According to r²SCAN, a Ru interstitial in α-aluminum oxide (net spin 2 μB at charge 0 and 1 μB at charge -1) (remark: the spin is unsure; a lower electronic state was found; one charge is never the lowest (negative U); one vibration describes it poorly; from an extrapolated curve; such barriers missed their lab check, and real ones can be far lower) has an E_b,n (classical, CC diagram, q = 0 before capture) of 0.72 eV, a Marcus-theory energy barrier to electron capture, initial charge 0 of 0.20 eV and a Marcus activation energy for hole capture by the defect in charge state -1 of 0.82 eV. At the HISS level, a substitutional Mn impurity at the Hf site in HZO [Pc] (net spin 4 μB at charge -1 and 5 μB at charge -2) (remark: such barriers missed their lab check, and real ones can be far lower) shows an E_b,n (classical, CC diagram, q = -1 before capture) of 0.46 eV and a Marcus-theory energy barrier to electron capture, initial charge -1 of 0.50 eV. According to DD-r2SCAN, Si on Hf's site in monoclinic HfO2 [P21/c] (net spin 1 μB at charge +1 and 0 μB at charge 0) (remark: such barriers missed their lab check, and real ones can be far lower) has an E_b,n (classical, CC diagram, q = +1 before capture) of 1.72 eV. According to DD-r2SCAN, a substitutional As impurity at the Si site in beta-silicon nitride (net spin 0 μB at charge -1 and 1 μB at charge -2) (remark: it has rearranged away from the named sites; one charge is never the lowest (negative U); the carrier changes its orbital on the way; from an extrapolated curve; such barriers missed their lab check, and real ones can be far lower) has an E_b,n (classical, CC diagram, q = -1 before capture) of 0.01 eV.